clean W(110), reaction HfCl4 → HfCl3* + Cl* at a full inhibitor layer of butylphosphonic acid (bound by BuPO3H2 → PC4H10O3* + ½ H2; 5.4 per nm²), cell footprint 1.48 nm², gas pressure set to 10 Pa; transition-state theory on r2SCAN+rVV10 (remark: not checked against measurements; from a constrained structure, not a true saddle; includes a rearrangement of the surface; the inhibitors move aside, over an unknown barrier; the top may be a constrained point on the way into the layer; with estimated vibrations); log10 of the reverse rate constant in s⁻¹ at 250 °C: -1.1